Calculated properties

With r²SCAN, we obtain for tetragonal MnPd₅Au₂ (space group P4/mmm) a volume of 15.5 Å³ per atom.
With r2SCAN+U, we obtain for monoclinic Li₃V₂O₅ (space group C2/c) a density of 3.98 g/cm³.
With r2SCAN+rVV10, we obtain for Cu2TcO3 (space group C2/m) a largest atomic moment of 1.67 μB, a magnetisation of 0.00 T and a lead of parallel spins over the best other order of -8.8 meV per magnetic atom.
With HSE06, we obtain for trigonal BaMg(SO₄)₂ (space group P3̄m1) a theoretical band gap of 7.63 eV.